DFT results

A full inhibitor layer of acetone (bound by acetone → C3H5O* + ½ H2) on bare Mo(110) (1.54 nm² cell, 4.6 molecules per nm²) was studied in rev-vdW-DF2//r2SCAN+rVV10 (remark: r2SCAN+rVV10 missed its lab check on layers' densities and losses), where its mean ΔE<sub>rxn</sub> per molecule equals -1.59 eV and its energy change on re-adsorption of the most loosely bound inhibitor molecule equals -1.14 eV.
A C atom (in C2H6N; bonded to 3 H and N; one of 2 alike) of reacted ZrCp(NMe2)3 (split into C9H17N2Zr (on Ir) and C2H6N (on Ir)) on pristine Ir(111) (adsorbate coverage of 0.98 per nm²) was studied in r2SCAN ΔSCF on r2SCAN+rVV10 geometries (remark: its lab check passed, but had no case like this; other products may be lower), where its E<sub>B</sub>(C 1s) (E<sub>F</sub> = 0, calibrated to one experimental line) equals 285.07 eV.